Simulation summary

Compound; Symmetry; Functional; Result
RbO6; C2/c, #15; DFT-r2SCAN; CBM effective mass 2.10 mₑ
InMgNa2; F-43m, #216; DFT-r2SCAN; "unscreened Drude plasma energy 5.00 eV; first (lowest) plasmon energy 9.63 eV; −ε′/ε″ (633 nm) 0.35; total solar absorptance of an opaque surface 35 %; luminous transmittance of a 10 nm thick film 18 %; average imaginary part of the interband relative permittivity (800–2500 nm) 13"
In; Cmce, #64; DFT-r2SCAN; mean Bader effective charge Q_B of In 0.00 e
RbBe2Br5; C2; DFT-HSE06; computed bandgap energy 6.07 eV
Os3ZrSc2Si3; Amm2, #38; DFT-r2SCAN; net spin magnetic moment including spin–orbit interaction 0.12 μB per formula unit
GaAu3La2; Imm2, #44; DFT-r2SCAN; "La 5d PDOS at E_F (states/eV/La atom) 0.92; La 4f PDOS at E_F (states/eV/La atom) 0.14; Au 5d PDOS at E_F (states/eV/Au atom) 0.091; Ga 4s PDOS at E_F (states/eV/Ga atom) 0.036; Ga 4p PDOS at E_F (states/eV/Ga atom) 0.94"
NaPu2Cl8; P-1; r2SCAN+U; magnetic moment 0.82 Bohr magnetons per atom
Rh2Cr; Cmcm, #63; DFT-r2SCAN; mean atomic volume 13.5 Å3/atom
Sr2FeO4; I4/mmm; r2SCAN+U; "plasma frequency 2.44 eV; root mean square (RMS) electron velocity on the Fermi surface 5.86 ×10⁵ m/s; bulk resistivity × electron mean free path 49.3 ×10⁻¹⁶ Ω m²; smallest principal plasma frequency 0.74 eV; maximum plasma frequency 2.94 eV; electrical resistivity times electron mean free path (ρ·λ) for transport along the best axis 34.1 ×10⁻¹⁶ Ω m²"
MoTa4Ti; C2/m, #12; DFT-r2SCAN; "spectral width of the hyperbolic regime 0.00 eV; average imaginary part of the interband relative permittivity (800–2500 nm) 34"
PbFr2F4; I4/mmm, #139; DFT-r2SCAN; formation energy -2.70 eV per atom
C26H16N8O4; P-1; r2SCAN+SOC; "energy separation of the spin-split valence bands 0.00 meV; linear spin-splitting coefficient for holes 0.00 eV Å; conduction-band spin splitting Δ_c 0.00 meV; spin-splitting coefficient α for conduction electrons 0.00 eV Å"